First-principles data

HISS predicts that Ga_As near the Al2O3/cation-terminated In0.5Ga0.5As(001) interface (7.9 Å into the In0.5Ga0.5As from interface 2, the lower cation-terminated (001) face of In0.5Ga0.5As against Al2O3, at a site bonded to 2 Ga + 2 In) (remark: one site in one model; one charge is only metastable; the same calculation in HSE06 missed its lab check) has a thermodynamic charge-state transition energy (-1/-2) from the valence band top of In0.5Ga0.5As of 0.93 eV.